[harmonic transition-state theory on RPBE//rev-vdW-DF2] reaction Ru(CH2CHCHCH2)(PhEt)* + O* → Ru(CH2CHCHCH2)* + cyclo[C(CH2CH3)(O)CHCHCHCHCH]* on Ru(0001) precovered with 7.5 O per nm², 1.59 nm² cell, PhEt: ethylbenzene (remark: an adsorbate's ring lies on the surface, and has nearly left its metal; an adsorbed state may be short-lived; the barrier may be far too high, as the path may not begin at the reactant's lowest pose; the barrier may be too low, as DFT didn't follow the whole path; DFT didn't follow the whole path; may be too fast, as any rise to the separated fragments isn't counted): log10 of the forward rate constant in s⁻¹ at 200 °C, per site at unit coverages = -5.9, log10 of the forward rate constant in s⁻¹ at 300 °C, per site at unit coverages = -2.6, log10 of the forward rate constant in s⁻¹ at 400 °C, per site at unit coverages = -0.3
[harmonic transition-state theory on rev-vdW-DF2] reaction Rh(CH2CHCHCH2)(Cp)* → Rh(CH2CHCHCH)(Cp)* + H* on Rh(111) precovered with 1.9 (Cp) per nm², surface cell area 1.57 nm² (remark: this method missed its lab check on clean surfaces' barriers; an adsorbate's ring lies on the surface, and has nearly left its metal; an adsorbed state may be short-lived; may be too fast, as any rise to the separated fragments isn't counted): log10(k_f/s⁻¹) at 200 °C = 7.9, log10(k_f/s⁻¹) at 300 °C = 8.8, log10(k_f/s⁻¹) at 400 °C = 9.4